DFT results

PET-OMat-S (machine-learned potential) run on ordered Cd0.2Mg0.8S0.2Se0.8 [Imm2, #44] finished: incompressibility = 47 GPa
SevenNet-0 (machine-learned potential) run on HfCoPtSi2 [I-4m2] finished: incompressibility = 218 GPa